Computed values

Compound; Symmetry; Functional; Calculated E_gap [eV]; experiment
CsNaBi; P-1; HSE06; 0.5; -
orthorhombic Ag6 Y1 Zr1; Pmm2; r2SCAN; 0.0; -
triclinic C4H12O10Sr; P-1; HSE06; 6.1; -
ScPdAs; Pnma; HSE06; 0.0; -
orthorhombic S1 V1; Cmcm; GW (G0W0@r2SCAN); 1.5; -
monoclinic Cs2 F12 Mg3 V1; C2/m; HSE06; 3.4; -
monoclinic As2 Mn3; C2/m; HSE06; 0.0; -
L21 Co2FeSi; -; HSE06; 0.0; -
10H-SiC; P3m1; HSE06; 2.9; SiC (4H, P63mc): band gap = 3.2 eV (298 K)
cubic Bi1 Cs2 O6 Pu1; Fm-3m; r2SCAN+U; 1.6; -
tetragonal Ce1 Po2; P4/nmm; r2SCAN+rVV10; 0.0; -
monoclinic Al2 O3; C2/c; HSE06; 6.5; Al2 O3 (phase not stated): band gap = 8.8 eV (direct)
CsFePO4; P21; r2SCAN+U; 3.0; -
monoclinic C2 Ce1 Li1 N4; P2_1/m; r2SCAN; 1.0; -
monoclinic F1 Fe1 O3 Se1; P2_1/c; HSE06; 3.8; -
monoclinic C4HBr2NO2; P2_1/c; HSE06; 3.0; -